Calculated properties

Compound	Case	Method	Remark	Ga 1s binding energy shift without final-state effects, relative to the Ga average in the defect-free film [eV]	Ga 1s BE shift (initial state only, same atom, defective minus pristine) [eV]
glassy InGaZnO4	Ga atom (bonded to 5 O; 2.10 Å from the defect) at an O vacancy (charge +2; the missing O was bonded to 3 In and 1 Ga; nearest metals Ga at 2.1 Å, In at 2.3 Å, In at 2.4 Å, In at 2.5 Å and Zn at 3.1 Å)	DFT (r2SCAN)	not checked against measurements; a learned potential made the glass; includes a lasting rearrangement of the glass; without the cell's charged background, about 0.2 eV higher per unit of positive charge; with the core hole its sign may differ	0.23	0.35